Simulation summary

## 2H-WSe$_2$, $\mathrm{V_{W}}$–$\mathrm{V_{W}}$, 2H stacking, cell parameters taken from experiment, defect charge 0
r²SCAN results
remark: such values missed their lab check, which had only other elements
Se 3d binding energy shift relative to defect-free bulk in the initial-state approximation (single atom 4.2 Å from the defect centre): 0.19 eV
initial-state W 4f BE shift vs. pristine bulk (one atom at 4.8 Å from the defect center, lower-valued of 2 distinct environments there): 0.14 eV
W 4f BE shift vs. defect-free bulk in the initial-state approximation (single atom 4.8 Å from the defect centre, higher-valued of 2 environments at this distance): 0.22 eV
W 4f binding energy shift relative to defect-free bulk in the initial-state approximation (single atom 5.1 Å from the defect centre): 0.23 eV

## amorphous Al$_2$O$_3$ film surface with an areal OH density of 7.2/nm², reaction tBuCOOH → O2CtBu* + H* (by O-H scission; tBuCOOH = pivalic acid), 1.11 nm² of surface per supercell
HSE06-D3(BJ)//r2SCAN+rVV10 results
remark: not checked against measurements; one patch of a glass that a learned potential made; the slab has a lower form
reaction energy before product desorption, relative to the separated reactants, with the surface annealed: -1.60 eV

## adsorbed cyclic CH$_2$CH$_2$CH$_2$CHCH on the Ti$_5$Si$_3$(0001) surface exposing both Si and Ti
optB88-vdW//rev-vdW-DF2 results
remark: the same calculation in rev-vdW-DF2 missed its lab check; the program warned about an electronic state
ΔE$_{ads}$ (negative for stable adsorption): -1.94 eV
E$_{form}$ using CH$_4$ gas and H$_2$ gas as references: 2.87 eV

## isolated neutral O–Te atom pair, lowest electronic state found, relative to the separated-atom limit
scalar-relativistic CCSD(T) results
remark: not checked against measurements
interaction energy ΔE$_{int}$ at 0.2 Å: 7706.9 eV
interaction energy ΔE$_{int}$ at 0.25 Å: 4751.8 eV
interaction energy ΔE$_{int}$ at 0.3 Å: 3126.5 eV
interaction energy ΔE$_{int}$ at 0.35 Å: 2178.4 eV
interaction energy ΔE$_{int}$ at 0.4 Å: 1574.6 eV
interaction energy ΔE$_{int}$ at 0.45 Å: 1151.9 eV

## A-type La$_2$O$_3$, point defect $\mathrm{Ni_{La}}$
HSE results
remark: less sure for a partly filled d or f shell; r2SCAN misplaces the host's 4f levels; the host's gap may be too narrow; this method missed its lab check
E(2+/0) - E$_{VBM}$: 1.29 eV
E$_{CBM}$ - E(2+/0): 3.98 eV
E(0/−) - E$_{VBM}$: 1.46 eV
E$_{CBM}$ - E(0/−): 3.82 eV
E(−/2−) - E$_{VBM}$: 3.50 eV
E$_{CBM}$ - E(−/2−): 1.78 eV

## amorphous InGaZnO$_4$ with a low mass density of 5.24 g cm⁻³, Zn atom (bonded to 4 O; 2.47 Å from the defect) at interstitial H (charge +1; as a hydroxyl; nearest metals Zn at 2.4 Å, Zn at 2.5 Å, In at 2.7 Å, Ga at 3.5 Å and In at 3.6 Å)
LAK on r2SCAN geometries results
remark: such values missed their lab check; a learned potential made the glass
C_Q(⁶⁷Zn): 20.2 MHz

## Si(110) surface with its remaining dangling bonds terminated by H, reaction SiH2Cl* → SiH* + HCl(g) (elimination from an adsorbed fragment; the group's Cl leaves with one of its own H atoms) at two bonded surface atoms (Si-SiH2Cl and Si-H), slab model with a 1.25 nm² lateral cell
ωB97M-V//r2SCAN+rVV10 with a CCSD(T) cluster correction results
remark: not checked against measurements
energy of reaction to the separated products: 3.09 eV
energy of reaction to the adsorbed products (desorption not included): 3.00 eV
desorption energy of the gaseous product: 0.09 eV

## gas-phase ligand substitution of HfI$_4$ with SiH$_3$N(CH$_3$)$_2$, giving Hf(N(CH$_3$)$_2$)I3 and releasing SiH$_3$I
transition-state theory with Eckart tunneling on r2SCAN-D4//ωB97X-D3(BJ) results
remark: not checked against measurements
log10(k$_∞$/cm³ molecule⁻¹ s⁻¹) at 100 °C: -22.1
log10(k$_∞$/cm³ molecule⁻¹ s⁻¹) at 200 °C: -20.7
log10(k$_∞$/cm³ molecule⁻¹ s⁻¹) at 300 °C: -19.8
log10(k$_∞$/cm³ molecule⁻¹ s⁻¹) at 400 °C: -19.1

## a free-standing (110) film of 6 cation layers cut from tetragonal (P42/nmc) Hf0.5Zr0.5O2, indexed on a 3.6 × 3.6 × 5.2 Å cell, Hf and Zr in alternate planes, at +3% biaxial strain, bare, held to its symmetry
HSE06 on r2SCAN+rVV10 geometries results
remark: this method missed its lab check; keeps its phase only while its symmetry is held; the k-mesh can miss a band edge
ionization energy (IE) from the bulk VBM to the mean vacuum level of the two faces: 8.56 eV

## the gas-phase reaction [Mg(OH)2]2 → 2 Mg(OH)2
a collision-limit estimate on PBE0-D3(BJ) results
remark: not checked against measurements
log10 of the upper-bound first-order rate constant (s⁻¹) in the high-pressure limit at 200 °C: -12.3
log10 of the upper-bound first-order rate constant (s⁻¹) in the high-pressure limit at 300 °C: -6.9
log10 of the upper-bound first-order rate constant (s⁻¹) in the high-pressure limit at 400 °C: -3.1

## non-crystalline Si$_3$N$_4$ with 4.3 surface NH$_2$ and 4.3 surface NH per square nanometer, reaction [C4H7O2]* + Ru(tmm)(CO)3 → [C4H7O2]Ru(tmm)(CO)2* + CO (Ru(tmm)(CO)3 = tricarbonyl(trimethylenemethane)ruthenium) at a full inhibitor layer of butanoic acid (bound by nPrCOOH + NH2* → C4H7O2* + NH3; 4.3 per nm²), 1.16 nm² slab cell, gas phase at 10 Pa
transition-state theory on HSE06-D3(BJ)//r2SCAN+rVV10 results
remark: not checked against measurements; its edge-sharing tetrahedra may be unusually reactive; one patch of a glass that a learned potential made; the slab has a lower form; with estimated vibrations
log10(r$_{net}$ / s⁻¹) per site at 150 °C, competing reactions neglected: -22.6
log10(r$_{net}$ / s⁻¹) per site at 250 °C, competing reactions neglected: -18.3
log10(r$_{net}$ / s⁻¹) per site at 350 °C, competing reactions neglected: -15.4

## Y–O bond cleavage in YCl$_2$(H$_2$O)-OY(OH)$_2$(H$_2$O) (a cluster model of Y$_2$O$_3$) by HF in aqueous solution, 1 M etchant, 3 more waters treated explicitly, bond from the metal to the incoming group forms first
ωB97M-V/SMD//B3LYP-D4 results
remark: this method missed its lab check; includes the metal's uptake of water; the metal may hold too few waters; forms with a further bridge, which can be much lower, were left out
electronic energy of the pre-reaction complex with respect to the separated reactants: -193.4 kJ/mol
relative electronic energy of TS1 (Y–F bond forming, separated reactants = 0): -180.3 kJ/mol
electronic energy of intermediate I1 (bond retained, non-aqua ligand newly attached to the metal) measured from the separated-reactant limit: -212.3 kJ/mol
electronic energy change from the isolated reactants to transition state 2 (2 transfers of hydrogen): -161.2 kJ/mol
second-intermediate electronic energy (bond not yet cleaved, incoming non-water group coordinated to the metal, zero at infinitely separated reactants): -177.6 kJ/mol
ΔE(TS3, Y–O cleavage) relative to isolated reactants: -166.2 kJ/mol

## α-cristobalite SiO2(101) with 4.9 single silanols per nm², gain peak (mostly the antisymmetric C-H stretch of CH3 bonded to In) in the infrared difference spectrum (after less before, reacting groups only, field normal to the surface, 20 cm-1 line width) of the step O-H* + InMe3 → O-InMe2* + CH4, 1.6 nm² cell
r2SCAN+rVV10 results
remark: not checked against measurements; the product may have lower forms
per-cell gain in infrared absorption intensity, given as that of one equally tall line: 7.9 km/mol

## Ca/Zr co-substituted wurtzite Al$_{0.75}$Sc$_{0.25}$N with cation-site fractions of 2.08% Ca and 2.08% Zr, fully relaxed, single Al$_{34}$Sc$_{12}$ZrCaN$_{48}$ SQS
r2SCAN+rVV10 results
mean atomic charge of Al from Bader analysis: 2.49 e
mean atomic charge of Sc from Bader analysis: 1.88 e
mean atomic charge of Ca from Bader analysis: 1.42 e
mean atomic charge of Zr from Bader analysis: 2.32 e
mean atomic charge of N from Bader analysis: -2.32 e

## gas-phase ligand-exchange reaction MoO$_2$Br$_2$ + SiH$_2$I$_2$ → MoO$_2$BrI + SiH$_2$BrI
PBE0-D3(BJ)//ωB97X-D3(BJ) results
remark: not checked against measurements
enthalpy of reaction at 298 K: -4.8 kJ/mol

## CH$_3$OH* → CH$_3$O* + H* on Mo(110) precovered with 2.7 CH$_2$CHCH$_2$/nm², slab area 1.12 × 10⁻¹⁴ cm² per cell
RPBE//rev-vdW-DF2 results
remark: any barrier to entering the layer is left out
transition-state energy relative to the gas-phase reactant: 0.42 eV

## the aqueous equilibrium [SnF3(OH)(H2O)2] ⇌ [SnF3(OH)2(H2O)]⁻ + H⁺
LC-ωPBE-D3(BJ)/SMD//B3LYP-D4 with no outer waters and a literature proton hydration energy results
remark: the same calculation in ωB97M-V/SMD missed its lab check; the method's mean absolute error on like measurements is 4.1 log units
dissociation constant (pKa, 25 °C): 1.6

## B/P co-doped amorphous silica (3 B and 2 P per 14 Si, Si$_{28}$B$_6$P$_4$O$_{75}$ supercell), reaction P-O + H2O → P-OH + H-O of one molecule with one P-O bond, single representative site, bond length 1.56 Å, bond angle 147° at the leaving O, nearest neighbors 4 O for the attacked P and 1 P and 1 Si for the leaving O
transition-state theory on r2SCAN+rVV10 results
remark: not checked against measurements; the glass is a bond-switching model; other bonds change too; may be several orders of magnitude too high; the highest of 2 saddles; the H passes by way of another atom; a higher saddle may lie on the way; no tunnelling or back reaction
log10 per-bond rate (s⁻¹, equilibrated with 1 bar of gas, 25 °C): -15.1

## gaseous Zr(NEt2)4, name: tetrakis(diethylamido)zirconium
ωB97M-V without VV10//ωB97X-D3(BJ) results
remark: not checked against measurements
mean static electronic polarisability: 41.3 Å3

## gas-phase dissociative ionization e⁻ + AsH2(SMe) → AsH2⁺ + SMe + 2 e⁻
CCSD(T)//ωB97X-D3(BJ) results
remark: not checked against measurements
0 K thermochemical threshold energy: 11.76 eV

## isolated neutral As–Sr atom pair, lowest-energy state found, zero impact parameter, as a function of c.m. collision energy
scalar-relativistic CCSD(T) results
remark: not checked against measurements
minimum internuclear distance at a collision energy of 1 eV: 2.196 Å
minimum internuclear distance at a collision energy of 3 eV: 2.005 Å
minimum internuclear distance at a collision energy of 10 eV: 1.721 Å
minimum internuclear distance at a collision energy of 30 eV: 1.427 Å
minimum internuclear distance at a collision energy of 100 eV: 1.120 Å
minimum internuclear distance at a collision energy of 300 eV: 0.850 Å

## Al$_8$Mo$_3$ (#12), molybdenum-on-aluminum-site plus aluminum monovacancy pair, β = 101°
RPBE results
remark: the same calculation in r2SCAN missed its lab check on diffusion in compounds; a lower path may exist
a-axis diffusion barrier: 2.31 eV
sum of defect formation energy and migration barrier along a, stoichiometric crystal at 300 °C: 4.66 eV
E$_m$ (∥ a) from the lowest metastable minimum on the path: 1.86 eV
migration barrier along b: 1.72 eV
E$_f$ + E$_m$ for diffusion along [010], stoichiometric crystal at 300 °C: 4.06 eV
b-direction migration barrier E$_m$ (reference: lowest metastable intermediate on the path): 1.33 eV

## FE o-phase HfO$_2$ (Pca2_1) containing substitutional Al (12.5% of cations, filling adjacent bc cation planes in turn) and compensating O vacancies (3.12% of O sites), fully relaxed Hf$_{28}$Al$_4$O$_{62}$ supercell
r2SCAN+rVV10 results
average volume per cation: 32.88 Å3
mean displacement of the anions along the polar axis from the cubic fluorite positions: 0.184 Å

## 8-formula-unit SrTiO$_3$ perovskite supercell with 4 Ca substituted for Sr, single quasirandom Pm structure, (001) thin film at a biaxial misfit strain of +3%, pseudocubic lattice parameters a ≤ b
r2SCAN+rVV10 results
remark: not checked against measurements; for one orientation of the dopants
lattice parameter a: 3.984 Å
b-axis length: 3.984 Å
c-axis lattice constant: 3.770 Å
volume per formula unit: 59.82 Å3